First-principles data

crystal	space group	functional	remark	E<sub>mix</sub> (ref. RbKAg<sub>2</sub>Te<sub>2</sub> and RbCsAg<sub>2</sub>Te<sub>2</sub>, both P-3m1) [meV/atom]
Rb<sub>2</sub>CsKAg<sub>4</sub>Te<sub>4</sub>	C2/m, No. 12	vdW-DF3-opt1	doubtful: it includes the strain energy of another functional's geometry	8.180